When 8H-silicon carbide ((101̄0) plane strained biaxially by +0.8%) is calculated with PBEsol, the theoretical minimum vertical band gap is 2.735 eV. Experimentally, unstrained SiC (cubic, F-43m) has a smallest direct gap of 6.0 eV (300 K). When cubic TiGeO₄ (space group F4̄3m, #216) (P = 4.5 GPa) is calculated with B3PW91, the theoretical minimum vertical band gap is 6.762 eV.